Simulation summary

Formula, Symmetry, System, Theory, Remark, ΔBE(N 1s) vs. defect-free bulk [eV], N 1s initial-state CLS vs. defect-free bulk [eV], Final-state contribution to the N 1s core-level shift relative to the perfect crystal [eV]
wurtzite aluminum nitride, #186, "pair made of substitutional B on the Al site and substitutional Si on the Al site (B_Al–Si_Al), charge -1, atom: N with 1 Si at 1.68 Å and 2 Al at 1.84 to 1.85 Å, 1.7 Å from the defect", r²SCAN ΔSCF, such values missed their lab check, -1.17, -1.18, 0.01